| compound | space group | system | method | remark | result |
|---|---|---|---|---|---|
| diamond cubic Si | Fd-3m | Sb on Si's site next to Zn on Si's site | HSE06 | - | transition level above valence band (0/-1) 0.30 eV; transition level below conduction band (0/-1) 0.84 eV |
| ordered In0.25Al0.75As | P-43m | antisite arsenic on the aluminum sublattice (As_Al), in the growth regime where the defect forms most readily | r2SCAN with HSE06 band edges | - | formation energy with Fermi level at valence band top (charge +2) 0.02 eV; formation energy with Fermi level at valence band top (charge +1) 0.52 eV; formation energy with Fermi level at valence band top (charge 0) 1.47 eV; formation energy with Fermi level at valence band top (charge -1) 3.51 eV; formation energy with Fermi level at valence band top (charge -2) 5.67 eV |
| NbLaBa2O6 | C2/m | potassium on the barium site (K_Ba) | DD-RSH-CAM | - | transition level above valence band (+1/-1) 1.83 eV; transition level below conduction band (+1/-1) 3.91 eV |
| gamma-Sr2GeSe4 | - | interstitial hydrogen (H_i) | HSE06 | - | transition level above valence band (+1/-1) 2.00 eV; transition level below conduction band (+1/-1) 0.70 eV |
| Li3NbO4 | P2/c | Li on Nb's site | r2SCAN with HSE06 band edges | - | transition level above valence band (+3/+2) 0.28 eV; transition level below conduction band (+3/+2) 5.20 eV; transition level above valence band (+2/+1) 0.95 eV; transition level below conduction band (+2/+1) 4.53 eV; transition level above valence band (+1/0) 1.15 eV; transition level below conduction band (+1/0) 4.33 eV |
| Pd25Ge9 | P-3 | (10-11) surface plane, terminated by 2 Pd (out of 3 Pd) over Pd | r²SCAN | - | work function 4.6 eV |
| monoclinic Cr3Se4 | C2/m | neutral selenium vacancy (V_Se), 4i site at (0.12, 0, 0.45), Se-rich conditions | r²SCAN | - | unrelaxed formation energy 2.74 eV; change of net moment 2 μB |
| wurtzite GaN | P63mc | boron–lithium complex (B_Ga–Li_i) | r²SCAN | - | binding energy (positive if they attract) (B_Ga(0) + Li_i(+1) → B_Ga–Li_i(+1)) 0.20 eV |
| beta-Si3N4 | - | antimony on the silicon site (Sb_Si), in the growth regime where the defect forms most readily | r2SCAN with HSE06 band edges | - | formation energy with Fermi level in mid gap 5.17 eV |
| TiZr4Pb5O15 | Cm | thallium on the lead site (Tl_Pb), Wyckoff site 2a, (x, y, z) = (-0.0, 0, 0.8), atomic chemical potentials minimizing the defect formation energy | r2SCAN with HSE06 band edges | further charges may be stable | formation energy with Fermi level at valence band top (charge +1) 0.31 eV; formation energy with Fermi level at valence band top (charge -1) 1.79 eV |
| LaV3O9 | P21/m | V vacancy, site 2e at 0.74 0.25 0.35, in the growth that favours it most | r2SCAN with HSE06 band edges | - | formation energy with Fermi level in mid gap 4.84 eV |
| ScxZr1−xNi2Sn (x = 0.5) | Fm-3m | configurationally random alloy | r²SCAN | - | mean nearest neighbour distances (Sc–Ni) 2.73 Å; mean nearest neighbour distances (Zr–Ni) 2.68 Å |
| Au2Sc | I4/mmm | (101) surface plane, terminated by half a plane of Au over Sc | r²SCAN | - | work function 4.2 eV |
| Sr2YSbO6 | P21/c | Li on Sr's site | r2SCAN with HSE06 band edges | - | zero phonon line (electron capture at charge 0) 4.69 eV; relaxation energy (electron capture at charge 0) 1.15 eV; mean phonon energy (electron capture at charge 0) 51 meV; lower bound on the Huang Rhys factor (electron capture at charge 0) 22.4; classical barrier to nonradiative capture (electron capture at charge 0) 2.73 eV; emission peak if radiative (electron capture at charge 0) 3.54 eV |
| α-Al2O3 | R-3c | Ge on Al's site next to Hf on Al's site | r²SCAN | some electrons of Ge_Al–Hf_Al(-4) may be the host's own; Ge_Al–Hf_Al(-4) may not be converged; the host may rearrange around Ge_Al–Hf_Al(-4); some electrons of Ge_Al(-3) may be the host's own | binding energy (positive if they attract) (Ge_Al(-3) + Hf_Al(-1) → Ge_Al–Hf_Al(-4)) 1.43 eV |
| ordered Si0.5Ge0.5 | F-43m | calcium interstitial migration, ordered zinc-blende, 2+ charge state | r²SCAN | - | migration barrier (in all three dimensions) 1.54 eV |
| ZnMg2S3 | Cc | self-trapped electron polaron | r²SCAN | no self-trapped carrier was found | trapping energy 0.00 eV |
| TaLaBa2O6 | C2/m | (111) surface plane, terminated by O over O and O, from the bulk band edges | HSE06 | - | ionization potential 6.3 eV |
| Ta5Se8 | C2/m | (20-1) surface plane, terminated by Ta over Se | r²SCAN | - | work function 3.6 eV |
| ZrY2CaO6 | R3 | self-trapped electron polaron | r²SCAN | - | trapping energy 0.60 eV; level below conduction band 1.62 eV; distortion energy 1.02 eV |
| Sn7TiO16 | Immm | tin vacancy (V_Sn), 4i site at (0, 0, 0.25) | r2SCAN with HSE06 band edges | - | unpaired electrons (charge -4) 0.00 |
| spinel Ni2GeO4 | - | (111) surface plane, terminated by half a plane of Ni over 4 O, from the bulk band edges | r2SCAN+U | - | electron affinity 2.0 eV |
| Cd2HgSeS2 | Cmc21 | vanadium on the cadmium site, in the growth regime where the defect forms most readily | r2SCAN+rVV10 with HSE06 band edges | further charges may be stable | formation energy with Fermi level at valence band top (charge +3) -0.49 eV; formation energy with Fermi level at valence band top (charge +2) -0.39 eV; formation energy with Fermi level at valence band top (charge +1) -0.12 eV |
| SnPb3Te4 | P4/mmm | (111) surface plane, terminated by SnTe over PbTe, from the bulk band edges | r2SCAN+rVV10 | - | ionization potential 4.3 eV |